PuH3 in P63/mmc by DFT-PBEsol => electronic DOS in a window of about ±0.2 eV centered on the Fermi energy 1.549 states/eV per atom, degree of spin polarisation around E_F 97.30 %
Mo2TaNbAs6 in Cm, at 12 gigapascals by r2SCAN+D3(BJ)+SOC => electronic DOS in a window of about ±0.2 eV centered on the Fermi energy 0.373 states/eV per atom
TiMo8 in I4/mmm by DFT (LDA) => electronic DOS in a window of about ±0.2 eV centered on the Fermi energy 0.546 states/eV per atom
NbPt2 in Immm by DFT-PBEsol => electronic DOS in a window of about ±0.2 eV centered on the Fermi energy 0.531 states/eV per atom, ⟨v_F⟩ 6.276 10⁵ m/s, G_H 123.8 GPa, modulus of elasticity (Hill average) 322.7 GPa, ν (Hill average) 0.303, longitudinal sound velocity v_l (polycrystalline) 5.047 km/s
V2CrMn3 in R-3m by DFT-PBEsol => electronic DOS in a window of about ±0.2 eV centered on the Fermi energy 1.787 states/eV per atom
CuClI in P-1, under uniaxial strain of +1.5% in the [100] direction by PBEsol+D3(BJ) => electronic DOS in a window of about ±0.2 eV centered on the Fermi energy 0.589 states/eV per atom
Zr2PdSi2 in Immm, at 3 gigapascals by r2SCAN+rVV10 => electronic DOS in a window of about ±0.2 eV centered on the Fermi energy 0.556 states/eV per atom
TiMnCo6 in P4/mmm, +1.5% biaxial strain in the (001) plane, other dimensions held by v2-sregTM => electronic DOS in a window of about ±0.2 eV centered on the Fermi energy 1.391 states/eV per atom, degree of spin polarisation around E_F -4.77 %, maximum site-projected spin moment 2.248 μ_B
Pt4PdNi in Cmmm by DFT-r2SCAN => electronic DOS in a window of about ±0.2 eV centered on the Fermi energy 0.839 states/eV per atom, degree of spin polarisation around E_F -9.37 %, maximum site-projected spin moment 1.236 μ_B
SnMoSSe3 in Pm by DFT-HSE06 => electronic DOS in a window of about ±0.2 eV centered on the Fermi energy 0.136 states/eV per atom
Sr2Cu3O5 in Cmmm, +2% biaxial strain in the (010) plane by DFT-r2SCAN => electronic DOS in a window of about ±0.2 eV centered on the Fermi energy 0.316 states/eV per atom, energy relative to the unstrained structure 5.254 meV atom⁻¹, avg. in-plane stress (+ = tension) 3.152 GPa
Ni3Ge in P63/mmc by DFT-r2SCAN => electronic DOS in a window of about ±0.2 eV centered on the Fermi energy 0.648 states/eV per atom
BaBi2 in P21/m by BEEF-vdW => electronic DOS in a window of about ±0.2 eV centered on the Fermi energy 0.253 states/eV per atom
WMo2Si2C5 in P3m1 by DFT-PBEsol => electronic DOS in a window of about ±0.2 eV centered on the Fermi energy 0.537 states/eV per atom
HfMo2Sn in P21/m by DFT-PBEsol => electronic DOS in a window of about ±0.2 eV centered on the Fermi energy 0.687 states/eV per atom
Mn2PtPdNi2 in P4/mmm, at 6 gigapascals by vdW-DF-cx => electronic DOS in a window of about ±0.2 eV centered on the Fermi energy 1.099 states/eV per atom, degree of spin polarisation around E_F -5.38 %, maximum site-projected spin moment 3.411 μ_B